Relaxed structures from a DFT study of a Si dangling bond (backed by three C) near the interface of Al2O3 on 4H-SiC(0001)

They can include metastable forms and reference structures, such as a clean host or a free molecule. Learned potentials proposed many of the starting structures, and made any amorphous part.

A reaction's end (Al50C75H4O81Si75), relaxed in HSE06:
285
Lattice="11.0974 0 0 -0.4268 11.0892 0 0.2194 0.2714 24.2736" pbc="T T T"
C 8.166 0.784 0.127
C 10.315 3.067 0.222
C 7.303 3.734 0.217
C 4.271 4.426 0.182
C 6.474 6.643 0.23
C 0.427 8.194 0.212
C 5.574 9.615 0.185
C 0.046 0.076 0.291
C 5.163 1.505 0.322
C 3.417 7.502 0.275
C 8.67 8.899 0.251
C 2.577 10.466 0.279
C 2.205 2.324 0.374
C 1.279 5.221 0.364
C 9.449 5.965 0.429
Si 6.474 0.253 0.813
Si 8.596 2.508 0.799
Si 4.727 6.179 0.775
Si 6.884 8.389 0.797
Si 0.449 1.826 0.887
Si 5.597 3.257 0.852
Si 7.721 5.436 0.91
Si 1.693 7 0.872
Si 3.909 9.196 0.908
Si 0.863 9.886 0.893
Si 8.991 10.667 0.862
Si 3.48 1.059 0.992
Si 2.624 4.042 1.007
Si 9.903 7.686 0.994
Si 10.696 4.726 1.056
C 6.46 0.284 2.728
C 8.592 2.509 2.726
C 4.726 6.213 2.709
C 6.898 8.426 2.715
C 3.463 1.046 2.832
C 0.483 1.79 2.778
C 5.594 3.257 2.754
C 7.724 5.459 2.792
C 1.741 6.954 2.776
C 9.873 7.694 2.845
C 3.881 9.192 2.78
C 0.906 9.912 2.78
C 9.014 10.654 2.757
C 2.608 4.013 2.85
C 10.71 4.728 2.885
Si 1.747 0.545 3.425
Si 9.862 1.29 3.398
Si 6.885 2.016 3.369
Si 3.904 2.777 3.44
Si 8.989 4.221 3.436
Si 6.009 4.984 3.392
Si 3.037 5.747 3.421
Si 8.152 7.192 3.41
Si 5.177 7.936 3.361
Si 2.178 8.678 3.417
Si 10.291 9.429 3.424
Si 7.308 10.15 3.381
Si 4.335 10.898 3.418
Si 0.901 3.497 3.466
Si 0.052 6.465 3.465
C 1.753 0.544 5.309
C 9.866 1.289 5.293
C 6.878 2.018 5.274
C 3.895 2.767 5.319
C 0.905 3.496 5.337
C 9.002 4.233 5.318
C 6.015 4.986 5.287
C 3.037 5.731 5.312
C 0.052 6.46 5.338
C 8.154 7.2 5.299
C 5.171 7.938 5.269
C 2.182 8.676 5.307
C 10.294 9.428 5.308
C 7.305 10.151 5.279
C 4.319 10.896 5.302
Si 6.454 0.293 5.914
Si 3.461 1.038 5.934
Si 0.475 1.771 5.948
Si 8.579 2.509 5.93
Si 5.608 3.259 5.918
Si 2.613 3.999 5.945
Si 7.726 5.476 5.921
Si 4.746 6.22 5.925
Si 9.864 7.7 5.931
Si 6.873 8.431 5.918
Si 3.892 9.169 5.925
Si 0.905 9.909 5.941
Si 9.009 10.654 5.924
Si 10.716 4.728 5.951
Si 1.758 6.954 5.951
C 6.443 0.288 7.797
C 3.459 1.04 7.814
C 0.48 1.768 7.823
C 8.578 2.509 7.813
C 5.613 3.263 7.803
C 2.612 3.994 7.826
C 10.719 4.726 7.829
C 7.739 5.481 7.799
C 4.748 6.218 7.812
C 1.757 6.947 7.834
C 9.867 7.701 7.807
C 6.869 8.428 7.804
C 3.887 9.17 7.819
C 0.909 9.903 7.823
C 9.008 10.653 7.805
Si 8.14 0.782 8.433
Si 5.173 1.533 8.421
Si 7.321 3.769 8.44
Si 4.324 4.487 8.433
Si 9.444 5.979 8.444
Si 6.461 6.7 8.449
Si 8.577 8.925 8.434
Si 2.177 2.267 8.477
Si 10.295 2.987 8.463
Si 1.329 5.217 8.461
Si 3.464 7.445 8.453
Si 0.474 8.18 8.461
Si 5.595 9.655 8.456
Si 2.608 10.412 8.458
Si 10.725 11.137 8.462
C 8.116 0.773 10.324
C 5.181 1.548 10.293
C 10.277 2.979 10.33
C 7.332 3.794 10.346
C 4.332 4.483 10.326
C 9.462 5.998 10.316
C 6.468 6.689 10.336
C 8.563 8.923 10.309
C 10.722 11.111 10.33
C 2.186 2.275 10.376
C 1.331 5.199 10.366
C 3.455 7.438 10.351
C 0.483 8.165 10.364
C 5.582 9.643 10.364
C 2.61 10.428 10.367
Si 8.567 2.498 10.871
Si 5.639 3.266 10.881
Si 2.626 3.987 10.934
Si 10.69 4.706 10.941
Si 4.763 6.211 10.932
Si 3.87 9.163 10.948
Si 9 10.644 10.88
Si 6.403 0.286 10.969
Si 3.483 1.085 10.956
Si 7.795 5.526 11.014
Si 1.749 6.912 10.957
Si 9.851 7.72 10.959
Si 6.87 8.407 10.986
Si 0.896 9.899 10.961
Si 0.46 1.742 11.175
H 4.733 6.185 12.425
O 8.409 2.432 12.533
O 10.591 4.694 12.53
O 9.008 10.686 12.522
O 6.156 0.321 12.598
O 3.652 1.195 12.646
O 5.671 3.227 12.561
O 2.817 4.044 12.626
O 1.842 6.873 12.628
O 9.718 7.897 12.621
O 6.888 8.24 12.585
O 3.73 9.247 12.614
O 0.904 9.709 12.621
O 8.026 5.66 12.663
Al 4.139 3.03 13.507
Al 4.226 10.846 13.451
Al 9.554 1.097 13.635
H 1.675 1.598 13.555
Al 9.302 4.198 13.618
Al 8.078 7.395 13.557
Al 2.062 8.503 13.622
Al 6.934 2.384 13.745
Al 10.016 9.457 13.657
Al 2.543 5.449 13.904
O 10.199 2.685 14.16
O 10.332 11.099 14.432
O 1.773 1.587 14.548
O 7.952 1.042 14.564
O 5.155 2.038 14.636
O 7.715 3.806 14.582
O 8.627 8.875 14.619
O 2.711 10.152 14.596
O 3.945 4.447 14.721
O 2.865 7.111 14.716
O 0.458 8.888 14.798
Al 0.926 10.781 14.819
Al 0.565 2.858 15.017
O 1.257 4.544 14.952
O 9.755 5.266 15.051
O 7.584 6.801 15.244
O 5.119 10.561 15.158
Al 7.937 5.136 15.741
Al 6.719 11.198 15.758
Al 0.131 5.507 15.972
Al 3.8 9.651 16.062
Al 4.806 1.364 16.221
Al 8.113 8.367 16.229
Al 4.447 4.398 16.409
Al 2.833 7.186 16.471
O 11.001 2.413 16.629
O 0.962 6.915 16.586
Al 0.351 8.622 16.637
O 0.576 10.731 16.622
O 6.23 4.381 16.776
O 4.514 8.037 16.82
O 2.291 8.908 16.844
O 6.442 1.399 16.893
O 7.348 10.013 16.89
O 3.455 11.161 17.018
O 4.037 2.761 17.088
O 9.679 8.452 17.154
O 8.891 5.074 17.324
O 3.248 5.55 17.252
Al 0.226 0.978 17.597
O 0.352 4.73 17.635
Al 6.867 2.959 17.711
O 7.27 7.446 17.717
Al 10.053 3.588 17.759
Al 1.916 10.468 17.844
O 8.551 2.646 18.107
Al 5.608 7.792 18.207
O 1.848 1.113 18.391
Al 1.893 5.169 18.416
Al 8.634 6.491 18.364
O 9.645 11.222 18.537
Al 3.298 2.109 18.555
O 0.564 9.066 18.61
Al 7.114 10.319 18.677
O 5.533 9.492 18.889
Al 9.881 9.085 18.989
O 10.674 2.583 19.201
O 2.395 3.555 19.191
O 2.686 9.998 19.335
Al 9.149 1.456 19.405
O 6.161 3.467 19.365
O 9.81 7.249 19.427
O 7.375 0.82 19.541
O 4.608 1.189 19.474
O 5.345 6.469 19.52
O 8.172 9.306 19.613
O 1.695 6.435 19.679
Al 4.295 10.467 19.683
O 8.123 5.521 19.765
Al 1.771 8.43 19.836
Al 6.466 5.129 19.952
Al 1.036 2.827 20.112
Al 5.913 2.058 20.463
O 3.368 8.136 20.612
Al 9.422 6.295 20.93
O 10.193 9.71 20.943
O 1.52 1.363 21.057
Al 4.414 6.899 21.073
O 9.616 1.17 21.201
O 0.678 4.17 21.184
Al 1.5 5.807 21.427
Al 8.509 9.19 21.414
O 4.498 10.326 21.444
Al 11.149 0.263 21.501
O 1.355 9.096 21.521
O 4.416 2.553 21.61
O 3.417 5.47 21.606
O 11.021 6.843 21.731
O 8.272 7.402 21.714
O 7.203 2.342 21.791
O 6.444 5.15 21.785
O 5.722 7.88 21.86
O 9.247 4.695 22.011
O 7.261 10.365 21.969
Al 2.986 1.438 22.143
Al 3.014 9.328 22.056
Al 8.257 0.946 22.388
Al 7.655 3.96 22.527
Al -0.01 8.519 22.543
Al 5.745 9.599 22.496
Al 3.935 4.064 22.629
Al 6.878 6.787 22.578
Al 10.839 4.207 22.738
O 3.519 8.042 23.135
O 9.357 9.139 23.124
O 2.75 10.956 23.052
O 0.372 0.331 23.151
O 2.608 2.812 23.192
O 1.223 5.256 23.222
H 5.359 1.771 23.502
H 9.719 6.283 23.615
